Calculated properties

| crystal | space group | system | functional | remark | result |
|---|---|---|---|---|---|
| orthorhombic intermetallic FeCoPdNi | Pmmm | - | DFT (PBEsol) | - | D(E) averaged from about 0.2 eV below to about 0.2 eV above EF 0.743 states/eV per atom; spin polarization ratio near the Fermi energy -58.03 %; largest local magnetic moment (spin contribution) 2.850 Bohr magnetons |
| rhombohedral Tl2Li4CS | R-3m | - | DFT (PBE) | - | D(E) averaged from about 0.2 eV below to about 0.2 eV above EF 0.277 states/eV per atom |
| orthorhombic ZrSnS4 (zirconium tin sulfide) | Cmmm | - | DFT (PBEsol) | - | D(E) averaged from about 0.2 eV below to about 0.2 eV above EF 0.087 states/eV per atom |
| cubic intermetallic ErZnPb | F-43m | biaxial ε∥ = -3%, (001) plane | DFT (PBEsol) | not the ground state | D(E) averaged from about 0.2 eV below to about 0.2 eV above EF 2.293 states/eV per atom; mean magnitude of the group velocity on the Fermi surface 0.794 10⁵ m/s; spin polarization ratio near the Fermi energy -89.86 %; largest local magnetic moment (spin contribution) 2.348 Bohr magnetons; ΔE vs. the undeformed cell 15.79 meV per atom; mean in-plane normal stress in the tension-positive convention -3.644 GPa |
| Re2S3Te | P3m1 | - | PBE+D3(BJ) | - | D(E) averaged from about 0.2 eV below to about 0.2 eV above EF 0.704 states/eV per atom; spin polarization ratio near the Fermi energy 17.72 %; largest local magnetic moment (spin contribution) 0.435 Bohr magnetons |
| tetragonal intermetallic CoNi4Al5 | P4/mmm | uniaxial strain ε = +1% along [100] | DFT (PBE) | - | D(E) averaged from about 0.2 eV below to about 0.2 eV above EF 0.482 states/eV per atom |
| EuTiO3 | Pm-3m | - | PW91 | doubtful | D(E) averaged from about 0.2 eV below to about 0.2 eV above EF 0.654 states/eV per atom; spin polarization ratio near the Fermi energy 71.60 % |
| NbSSe | - | 2D slab, in-plane strain: +1.5%, biaxial | DFT (PBE) | - | D(E) averaged from about 0.2 eV below to about 0.2 eV above EF 0.976 states/eV per atom; ΔE vs. the undeformed cell 5.786 meV per atom; mean in-plane 2D stress (positive = tensile) 1.848 N/m |
| tetragonal intermetallic Ni3Cu3Al2 | P-4m2 | biaxial ε∥ = -0.5%, (110) plane | DFT (PBEsol) | - | D(E) averaged from about 0.2 eV below to about 0.2 eV above EF 0.334 states/eV per atom; ΔE vs. the undeformed cell 0.562 meV per atom; mean in-plane normal stress in the tension-positive convention -1.625 GPa |
| orthorhombic intermetallic AuCuNiSn | Pmn2_1 | uniaxial strain ε = +0.5% along [001] | DFT (PBE) | - | D(E) averaged from about 0.2 eV below to about 0.2 eV above EF 0.457 states/eV per atom; ΔE vs. the undeformed cell 0.096 meV per atom; stress along the uniaxial loading direction (positive for tension) 0.309 GPa |
| Au2PbPSb | Amm2 | +3.6% uniaxial strain along [010] | DFT (PBE) | - | D(E) averaged from about 0.2 eV below to about 0.2 eV above EF 0.353 states/eV per atom |
| monoclinic Zr2TiPdSi4 (zirconium titanium palladium silicide) | Pm | uniaxial strain ε = +1.5% along [001] | DFT (r2SCAN) | - | D(E) averaged from about 0.2 eV below to about 0.2 eV above EF 0.375 states/eV per atom; ΔE vs. the undeformed cell 0.903 meV per atom; stress along the uniaxial loading direction (positive for tension) 1.252 GPa |
| tetragonal CuSnO2 (copper tin oxide) | P4mm | - | PBE+D3(BJ) | - | D(E) averaged from about 0.2 eV below to about 0.2 eV above EF 0.434 states/eV per atom; mean magnitude of the group velocity on the Fermi surface 3.304 10⁵ m/s |
| CdMnO2 | R-3m | - | revPBE | not the ground state; doubtful | D(E) averaged from about 0.2 eV below to about 0.2 eV above EF 0.153 states/eV per atom; spin polarization ratio near the Fermi energy 84.83 % |
| orthorhombic TaWO5 (tantalum tungsten oxide) | Amm2 | - | DFT (PBEsol) | - | D(E) averaged from about 0.2 eV below to about 0.2 eV above EF 0.446 states/eV per atom |
| CsCl-type RuSc | - | uniaxial [110] strain of +3%, laterally clamped | AM05+SOC | - | D(E) averaged from about 0.2 eV below to about 0.2 eV above EF 0.967 states/eV per atom; mean magnitude of the group velocity on the Fermi surface 4.913 10⁵ m/s |